DFT results

When TaCuGe₂ (P4/nmm) is calculated with r²SCAN+rVV10, the magnetic moment per atom is 0.0 μB/atom.

We ran r²SCAN on Bi₃Nb₁₂WO₃₆ (P1) and found that its magnetic moment per atom is 0.0 μB/atom.

When BaSn₃O₄ (P6̄2c) is calculated with r²SCANh, the magnetic moment per atom is 0.0 μB/atom.

We ran r²SCAN+rVV10 on ZrTaTe₄ (P3̄m1) and found that its magnetic moment per atom is 0.0 μB/atom.

When CaFe2O4-type BaLa₂O₄ is calculated with HSE, the magnetic moment per atom is 0.0 μB/atom.

When Ba₂Sn₃S₈ (Pc) is calculated with HSE, the magnetic moment per atom is 0.0 μB/atom.

When PbCeN (P4/nmm) is calculated with r²SCAN, the magnetic moment per atom is 0.0 μB/atom.

When CoAs₂O₆ (P3̄1m) is calculated with r²SCAN+U+rVV10, the magnetic moment per atom is 0.0 μB/atom.

We ran r²SCAN+rVV10 on TiTa₂Se₄ (C2/m) (remark: the magnetic order is undecided) and found that its magnetic moment per atom is 0.2 μB/atom.

When Zn₈Ta₇NbO₂₈ (Cm) is calculated with r²SCANh, the magnetic moment per atom is 0.0 μB/atom.

We ran r²SCAN on La3NiPt (P21/m) (remark: the magnetic order is undecided) and found that its magnetic moment per atom is 0.0 μB/atom.

We ran HSE on InAl₂P₃ (Cc) and found that its magnetic moment per atom is 0.0 μB/atom.